Simulation summary

Within r2SCAN+U, VSnO₂ (C2/m) is found to have a nearest neighbours (V–O) of 2.02 Å and a nearest neighbours (Sn–O) of 2.29 Å.
Ba2O (P4/nmm) was studied in r2SCAN+rVV10, where its nearest neighbours (Ba–O) equals 2.44 Å.
Within DFT-r2SCAN, LaBa₄O₅ (I4) is found to have a nearest neighbours (La–O) of 2.47 Å and a nearest neighbours (Ba–O) of 2.72 Å.
Within DFT-r2SCAN, Bi₂Se₃O₁₀ (C2/c) is found to have a nearest neighbours (Se–O) of 1.65 Å and a nearest neighbours (Bi–O) of 2.21 Å.
Within DFT-r2SCAN, Pd₃Se₂ (R32) is found to have a nearest neighbours (Pd–Se) of 2.54 Å.
Within DFT-r2SCAN, SrCs₅ (Cmmm) is found to have a nearest neighbours (Cs–Cs) of 5.11 Å and a nearest neighbours (Cs–Sr) of 5.15 Å.
Ruddlesden-Popper ZrBa₂O₄ (I4/mmm) was studied in DFT-r2SCAN, where its nearest neighbours (Zr–O) equals 2.10 Å and its nearest neighbours (Ba–O) equals 2.63 Å.
Within DFT-r2SCAN, HfOs (Pm-3m) is found to have a nearest neighbours (Hf–Os) of 2.81 Å.